{"compound": "Sn6As3I2Cl", "space_group": "C2/m, monoclinic", "system": "neutral iodine on the arsenic site (IAs) (site 2 of 2), calculated in a cell of 36 atoms", "method": "DFT (PBEsol)", "density of states within about 0.4 eV of the Fermi energy [states/eV per atom]": 0.215}
{"compound": "Co2NiAgAl4", "space_group": "Pmmm, orthorhombic", "method": "SCAN", "density of states within about 0.4 eV of the Fermi energy [states/eV per atom]": 0.315, "near-EF spin polarization [%]": -8.80, "largest on-site spin moment [μ_B]": 1.014}